Relaxed structures from a DFT study of a Si dangling bond (backed by two O and one Ge) near the interface of SiO2 on Ge(001)

They can include metastable forms and reference structures, such as a clean host or a free molecule. Learned potentials proposed many of the starting structures, and made any amorphous part.

A periodic cell (Ge192H7O142Si60, charge -1), relaxed in HSE06:
401
Lattice="11.3532 11.3532 0 -11.3532 11.3532 0 -0.0758 -0.4005 28.642" pbc="T T T"
O -0.024 5.702 0.389
Ge 9.814 10.102 0.416
O -5.706 11.21 0.385
O 5.601 11.252 0.379
O 0.021 17.028 0.388
Ge -1.514 10.115 0.641
Ge -4.422 6.867 0.812
Ge -4.355 18.276 0.767
Ge -1.071 4.373 0.895
Ge -1.073 15.742 0.887
Ge 3.663 3.691 1.061
Ge 1.144 6.789 1.142
Ge -6.846 10.046 1.053
Ge 4.519 10.044 1.052
Ge 6.716 12.443 1.065
Ge -4.666 12.47 1.053
Ge -9.34 13.202 1.101
Ge 2.004 13.197 1.106
Ge 3.657 15.042 1.061
Ge 1.122 18.175 1.16
Ge -0.238 19.973 2.114
Ge -2.921 5.461 2.166
Ge -0.18 8.576 2.16
Ge 8.487 11.203 2.228
Ge -2.914 16.843 2.155
Ge 0.054 2.718 2.302
Ge -5.711 8.329 2.329
Ge 5.681 8.336 2.31
Ge -2.911 11.271 2.275
Ge 0.054 14.088 2.299
Ge 2.726 5.471 2.432
Ge -8.512 11.282 2.375
Ge 2.853 11.284 2.371
Ge -5.887 14.082 2.389
Ge 5.472 14.069 2.369
Ge 2.71 16.831 2.419
Ge -1.544 7.024 3.582
Ge 1.327 9.842 3.65
Ge 9.869 12.661 3.639
Ge -1.521 18.389 3.572
Ge 1.31 21.166 3.629
Ge 4.204 6.956 3.705
Ge -4.26 9.77 3.717
Ge 7.104 9.789 3.712
Ge -1.458 12.682 3.659
Ge -4.315 15.479 3.654
Ge 7.021 15.461 3.665
Ge 4.183 18.288 3.725
Ge 1.321 4.118 3.872
Ge -7.14 12.618 3.882
Ge 4.219 12.623 3.881
Ge 1.323 15.477 3.876
Ge -0.137 5.622 5.11
Ge -2.879 8.362 5.143
Ge 2.745 8.397 5.08
Ge -0.061 11.249 5.107
Ge 11.293 11.245 5.086
Ge -2.899 14.074 5.098
Ge 8.462 14.068 5.093
Ge -5.716 16.896 5.114
Ge 5.635 16.89 5.122
Ge -0.141 16.977 5.11
Ge -2.876 19.714 5.13
Ge 2.738 19.755 5.083
Ge -5.688 11.177 5.18
Ge 5.665 11.173 5.176
Ge -8.585 14.049 5.24
Ge 2.77 14.05 5.236
Ge -1.523 4.173 6.529
Ge -4.321 6.959 6.548
Ge 1.332 6.992 6.534
Ge 7.037 6.964 6.54
Ge -7.179 9.778 6.538
Ge -1.461 9.805 6.535
Ge 4.171 9.786 6.538
Ge 7.07 12.636 6.548
Ge -1.515 15.524 6.53
Ge 1.331 18.342 6.535
Ge -1.46 21.157 6.523
Ge 1.324 1.273 6.578
Ge -4.283 12.638 6.553
Ge 1.332 12.634 6.588
Ge -7.132 15.491 6.569
Ge 4.219 15.487 6.576
Ge -0.087 2.743 7.937
Ge -5.756 8.366 7.949
Ge 5.596 8.366 7.942
Ge -0.088 14.095 7.945
Ge -2.918 5.555 7.989
Ge 2.768 5.559 7.95
Ge -0.062 8.401 7.989
Ge -8.593 11.206 7.967
Ge -2.883 11.213 7.966
Ge 2.758 11.204 7.975
Ge 8.473 11.212 7.958
Ge -5.721 14.055 7.978
Ge 5.634 14.05 7.977
Ge -2.921 16.905 7.983
Ge 2.767 16.913 7.953
Ge -0.064 19.755 7.984
Ge 1.353 4.127 9.372
Ge -1.495 6.974 9.406
Ge 4.19 6.964 9.375
Ge -4.341 9.792 9.357
Ge 1.346 9.818 9.418
Ge 7.012 9.795 9.35
Ge -7.163 12.624 9.376
Ge 4.191 12.624 9.379
Ge -1.479 12.663 9.358
Ge 9.873 12.663 9.352
Ge -4.317 15.479 9.406
Ge 1.355 15.481 9.377
Ge 7.035 15.477 9.404
Ge -1.494 18.325 9.399
Ge 4.19 18.314 9.378
Ge 1.348 21.169 9.411
Ge -0.079 -0.077 10.798
Ge 2.767 2.687 10.797
Ge -0.056 5.542 10.805
Ge 5.598 5.541 10.805
Ge -8.565 8.391 10.79
Ge -2.938 8.403 10.809
Ge 2.79 8.39 10.791
Ge 8.414 8.401 10.8
Ge -5.752 11.195 10.798
Ge 5.603 11.196 10.798
Ge -0.082 11.274 10.805
Ge -2.894 14.04 10.797
Ge 2.768 14.038 10.802
Ge 8.461 14.039 10.795
Ge -0.057 16.897 10.806
Ge 5.599 16.89 10.805
Ge -1.46 4.08 12.21
Ge 4.2 4.091 12.206
Ge -4.36 6.976 12.232
Ge 1.378 6.983 12.187
Ge 6.991 6.983 12.23
Ge -7.174 9.796 12.246
Ge 4.18 9.798 12.246
Ge -1.545 9.885 12.19
Ge 9.81 9.882 12.181
Ge -4.311 12.6 12.191
Ge 7.042 12.604 12.192
Ge -1.46 15.434 12.212
Ge 4.203 15.442 12.21
Ge 1.378 18.338 12.19
Ge 1.349 1.293 12.261
Ge 1.345 12.647 12.265
Ge -0.066 8.487 13.498
Ge -0.066 19.843 13.499
Ge -2.915 5.503 13.558
Ge 2.789 5.529 13.587
Ge -5.718 13.989 13.6
Ge 5.638 13.99 13.611
Ge -2.916 16.862 13.554
Ge 2.791 16.881 13.587
Ge -0.072 2.686 13.714
Ge -5.791 8.375 13.697
Ge 5.563 8.382 13.701
Ge -8.612 11.191 13.687
Ge -2.959 11.232 13.716
Ge 2.738 11.189 13.686
Ge 8.397 11.231 13.708
Ge -0.076 14.039 13.72
Ge -1.435 6.978 14.805
Ge -1.437 18.333 14.807
Ge -4.281 4.061 14.998
Ge -4.289 15.417 14.98
Ge 1.324 4.215 15.063
Ge 4.123 6.95 15.095
Ge -4.389 9.774 15.14
Ge 1.325 9.752 15.111
Ge 6.966 9.785 15.145
Ge -7.174 12.623 15.051
Ge 4.174 12.619 15.051
Ge 1.325 15.569 15.064
Ge 4.127 18.299 15.097
Ge 1.327 21.109 15.113
Ge -1.51 1.268 15.159
Ge -1.516 12.627 15.172
Ge 0.364 6.174 16.211
Ge 0.369 17.531 16.207
Ge 3.032 3.009 16.306
Ge 5.469 5.3 16.319
Ge -2.661 8.45 16.263
Ge 3.034 14.361 16.307
Ge 5.474 16.654 16.335
Ge 2.229 19.206 16.346
Ge -2.661 19.81 16.264
Ge -2.566 3.06 16.424
Ge 2.225 7.85 16.35
Ge -2.58 14.429 16.422
Ge -0.355 10.904 16.52
Ge 10.999 10.909 16.523
Ge -5.813 11.236 16.536
Ge 5.532 11.241 16.546
H -1.48 4.131 16.57
H -1.497 15.502 16.568
O -1.452 9.572 16.845
O -1.444 20.924 16.843
O 4.213 4.194 16.888
O 4.225 15.536 16.887
O -4.681 12.31 17.363
O 6.624 12.352 17.375
O -3.087 7.618 17.749
O -4.901 17.043 17.749
O 2.412 2.333 17.831
O -4.926 5.694 17.786
O -0.497 6.045 17.769
H 2.525 8.18 17.811
O -6.744 10.448 17.845
O 4.608 10.435 17.848
O 2.429 13.697 17.842
O -0.482 17.398 17.768
O -3.091 18.991 17.754
H 2.527 19.534 17.808
O -2.98 2.711 18.116
O -5.628 8.119 18.127
O 5.709 8.096 18.138
O -3.021 14.106 18.112
O -0.085 -0.008 18.226
O -0.065 11.327 18.222
Si 6.932 7.071 18.445
Si -4.421 7.08 18.453
Si -4.315 13.278 18.606
Si 7.052 13.287 18.624
O 1.247 4.498 18.742
O 1.287 15.876 18.75
Si -6.171 9.398 18.942
Si 5.173 9.382 18.948
O -5.538 14.25 18.97
O 5.896 14.327 19.013
Si 2.192 3.259 19.131
Si 2.227 14.633 19.138
Si 0.134 5.577 19.175
Si 0.16 16.944 19.175
O -2.39 10.576 19.374
O 8.952 10.555 19.381
Si -0.787 10.725 19.546
Si 10.553 10.736 19.551
O 3.544 3.913 19.68
O 3.586 15.28 19.681
O -4.942 10.018 19.759
O 6.404 9.996 19.765
O 0.809 6.856 19.901
O -0.275 9.237 19.895
O 0.826 18.233 19.891
O -0.253 20.615 19.903
O -7.284 8.881 19.972
O 4.053 8.877 19.976
O 7.302 12.443 19.968
O -4.04 12.462 19.964
O -4.085 18.334 20.043
O -0.967 4.89 20.115
O -4.089 7.013 20.055
Si -6.297 15.051 20.124
O -0.939 16.25 20.111
Si -3.708 10.912 20.23
Si 7.636 10.894 20.24
Si 5.09 15.087 20.161
O 1.58 2.402 20.354
O 1.614 13.776 20.36
O -5.728 16.513 20.384
O 5.617 16.559 20.477
O -0.511 0.377 20.789
Si 0.504 8.174 20.786
O -0.469 11.707 20.789
Si 0.525 19.545 20.787
Si -4.468 17.17 21.113
O -1.807 2.625 21.24
Si -4.461 5.88 21.161
O -1.763 13.962 21.199
O -3.271 16.103 21.238
Si -1.777 4.237 21.339
O -3.275 4.802 21.289
O 1.865 8.868 21.314
Si -1.761 15.575 21.315
O 1.89 20.237 21.316
Si -7.928 8.398 21.364
Si 3.405 8.395 21.367
O 3.378 6.77 21.498
O 3.392 18.128 21.492
O -6.24 14.321 21.566
O 5.13 14.326 21.587
O 1.678 4.541 21.846
O 7.856 10.645 21.809
O -3.486 10.658 21.799
Si -0.918 1.446 21.92
Si 1.61 2.896 21.9
Si -0.882 12.794 21.901
Si 1.632 14.264 21.908
O 1.695 15.908 21.858
O -0.286 7.679 22.116
O -0.26 19.041 22.113
Si 2.668 5.685 22.482
Si 2.689 17.051 22.489
O 0.36 2.168 22.59
O 6.443 6.265 22.606
O -7.126 9.084 22.587
O 4.186 9.097 22.593
O 0.385 13.521 22.586
O -1.042 4.611 22.734
O -4.857 6.393 22.653
O -8.469 13.769 22.749
O -1.05 15.948 22.721
O 2.898 13.787 22.768
Si -7.103 14.615 22.904
Si 4.266 14.627 22.924
O -1.669 12.032 23.091
O 9.661 12.023 23.107
O 3.862 4.819 23.159
Si -3.156 11.427 23.18
Si 8.173 11.412 23.198
O 3.888 16.189 23.165
O -4.162 12.666 23.415
O 7.171 12.659 23.414
O 1.765 6.57 23.49
O 1.795 17.944 23.495
Si 0.367 7.401 23.579
O -6.467 11.496 23.564
O 4.853 11.511 23.575
Si 0.388 18.762 23.579
Si -6.977 10.006 23.91
Si 4.34 10.02 23.917
O -3.022 5.355 24.145
O -6.257 14.073 24.142
O -3.014 16.731 24.124
Si -4.309 17.664 24.119
Si -1.439 5.149 24.199
Si -4.286 6.328 24.179
Si -5.545 12.634 24.24
O 5.103 14.081 24.166
Si -1.435 16.507 24.182
O 7.458 7.837 24.343
O 0.618 8.836 24.258
Si 5.797 12.63 24.252
O 0.641 20.199 24.252
O -3.365 10.373 24.38
O 7.939 10.377 24.405
O -0.638 17.88 24.44
O -0.665 6.539 24.462
O -3.802 7.812 24.549
O -8.424 10.172 24.579
O 2.884 10.199 24.578
O -5.84 9.39 24.896
O 5.458 9.397 24.905
Si -4.243 9.245 25.128
Si 7.062 9.203 25.102
Si -9.699 9.513 25.303
Si 1.628 9.514 25.305
O -1.135 4.131 25.417
O -5.217 5.742 25.389
O -1.136 15.481 25.397
O -5.207 17.106 25.367
O -5.264 12.384 25.817
O 6.084 12.375 25.827
O -3.056 13.801 26.082
O 8.292 13.801 26.084
O 2.222 8.345 26.249
O -10.494 10.625 26.171
O 0.8 10.591 26.192
O 2.231 19.694 26.253
Si -2.155 3.69 26.598
H -1.723 7.886 26.65
Si -2.146 15.048 26.587
O 7.471 9.07 26.651
O -3.837 9.285 26.7
Si -4.815 4.991 26.791
Si -4.483 13.438 26.77
Si 6.871 13.42 26.782
O -5.341 14.829 26.833
O 6.01 14.811 26.849
Si -4.805 16.364 26.774
O -3.186 4.923 26.933
O -3.179 16.276 26.916
Si -2.561 19.555 27.255
Si -2.701 8.504 27.569
Si 2.439 8.365 27.843
Si -10.509 10.906 27.77
Si 0.809 10.871 27.792
Si 2.443 19.729 27.847
O -1.409 14.609 27.943
O -1.413 3.252 27.951
O -5.406 5.766 28.09
O 5.978 5.797 28.072
O -9.628 12.232 28.062
O 1.666 12.208 28.076
O -7.402 8.802 28.216
O 3.936 8.799 28.223
O 7.191 12.847 28.235
O -4.175 12.855 28.225
H 3.95 3.648 28.269
H 3.926 14.989 28.261
O 2.042 6.924 28.411
O 2.054 18.3 28.442
O 1.458 9.522 28.466
O -9.867 9.557 28.456
O -0.613 11.029 28.537
O 10.781 11.091 28.505
O -3.315 7.452 28.606
O -3.213 18.822 28.609
